Computed values

Ru9Zn7Sb8 (space group Fm-3m), neutral Ru vacancy, site 32f at 0.38 0.38 0.38, Ru-rich
functional: DFT (r2SCAN)
defect formation energy: 0.20 eV

epsilon-Fe<sub>5</sub>Al<sub>8</sub>, neutral Al vacancy defect (Vac<sub>Al</sub>), 24g site at (0.19, 0.19, 0.46), under Al-rich conditions
functional: DFT (r2SCAN)
defect formation energy: 0.31 eV

rocksalt SrO, neutral O vacancy defect (Vac<sub>O</sub>), in the oxygen-rich limit
functional: DFT (r2SCAN)
defect formation energy: 6.91 eV

La3 Ni3 Zn1 (space group Cmcm, no. 63), neutral Zn vacancy defect (Vac<sub>Zn</sub>), in the zinc-rich limit
functional: DFT (r2SCAN)
remark: ends as Ni on Zn's site beside a vacancy of Ni
defect formation energy: 1.32 eV

Mo1 W3 (space group P4/mmm, no. 123), neutral Mo vacancy defect (Vac<sub>Mo</sub>), in the molybdenum-rich limit
functional: DFT (r2SCAN)
defect formation energy: 3.53 eV

Be1 Cd1 P4 Sn2 (space group I-4, no. 82), neutral Sn vacancy defect (Vac<sub>Sn</sub>), 2d site (0, 0.5, 0.75), under Sn-rich conditions
functional: DFT (r2SCAN)
remark: ends as P on Sn's site beside a vacancy of P
defect formation energy: 1.74 eV

Mg1 Se2 Zn1 (space group R3m, no. 160), neutral Zn vacancy defect (Vac<sub>Zn</sub>), in the zinc-rich limit
functional: r2SCAN+rVV10
defect formation energy: 4.15 eV

Sc2GeTe (space group P63/mmc), neutral Sc vacancy, Sc-rich
functional: DFT (r2SCAN)
defect formation energy: 4.37 eV

Y2Pd (space group Pnma), neutral Pd vacancy, Pd-rich
functional: DFT (r2SCAN)
defect formation energy: 2.78 eV

ScAlO<sub>3</sub> perovskite (space group Pnma, no. 62), neutral Sc vacancy defect (Vac<sub>Sc</sub>), in the scandium-rich limit
functional: DFT (r2SCAN)
defect formation energy: 13.72 eV

Ba2 Cu1 Ni1 P2 (space group P-6m2, no. 187), neutral Cu vacancy defect (Vac<sub>Cu</sub>), in the copper-rich limit
functional: DFT (r2SCAN)
defect formation energy: 0.83 eV

Pd1 Si3 Sr1 (space group I4mm, no. 107), neutral Si vacancy defect (Vac<sub>Si</sub>), 4b position, fractional coordinates (0, 0.5, 0.24), silicon-rich conditions
functional: DFT (r2SCAN)
defect formation energy: 0.92 eV